Formula & Symmetry & System & Functional & Remark & Isotropic part of the ²⁹Si hyperfine tensor [MHz] & A$_{dip}$(²⁹Si) (A∥ = A$_{iso}$ + 2A_dip) [MHz] \\
\hline
diamond cubic elemental silicon & Fd$\bar{3}$m & substitutional B impurity complexed with an interstitial Co atom (B$_\text{Si}$–Co$_\text{i}$), charge 0, spin 1, about C3v symmetry, nucleus: Si with 4 Si at 2.36 to 2.41 Å and 1 Co at 2.44 Å, 2.44 Å from the atom with the most spin, mean of 3 alike & HSE06 & the isotropic part lacks core polarization & -7.16 & 1.01 \\